DFT results

SiFClBr + Cl channel of gas-phase SiFCl2Br dissociation by CCSD(T)//ωB97X-D3(BJ) (remark: not checked against measurements) => bond strength (BDE, 0 K) 4.76 eV
H-covered 4H-SiC(000-1) with bilayer steps, apart from the reacting sites, reaction SiH2Cl* + H* → SiH2* + HCl(g) (elimination from an adsorbed fragment; the group's Cl leaves with the other site's H, and its Si atom bonds to that site) at an atom of a step's edge and the lower terrace's nearest (Si-SiH2Cl and C-H), 2.62 nm² surface cell by r2SCAN+rVV10 => transition-state interatomic distance of the Cl–H bond made in the reaction 1.77 Å, transition-state interatomic distance of the Si–C bond made in the reaction 2.09 Å, TS bond length of the Si–Cl bond that is cleaved 3.03 Å, TS bond length of the C–H bond that is cleaved 1.39 Å, lower bound on ν_imag at the transition state 961 cm⁻¹
reaction RhCp(CO)2* → RhCp(CO)* + CO* on Rh(111) precovered with 5.7 NH per nm², surface cell area 1.57 nm² by optB88-vdW//rev-vdW-DF2 (remark: the same calculation in rev-vdW-DF2 missed its lab check on clean surfaces' barriers) => energy barrier for the surface reaction from the adsorbed initial state 0.30 eV, saddle-point energy with respect to the gaseous reactant -2.19 eV, transition-state destabilisation relative to the clean surface, both energies referenced to the gas (positive = less stable) 0.94 eV
gas-phase reaction VBr → V + Br by r2SCAN-D4//PBE0-D3(BJ) (remark: a ground state's spin is unsure) => ΔH_diss(298 K) of the bond 421.3 kJ/mol